{"formula": "CrMoC₂", "sg": "#194", "xc": "PET-OMat-S (machine-learned potential)", "volume [Å³ per atom]": 9.4}
{"formula": "Al₄AgPd", "sg": "#123", "xc": "SCAN", "density of states within about 0.2 eV of the Fermi level [states/eV per atom]": 0.313}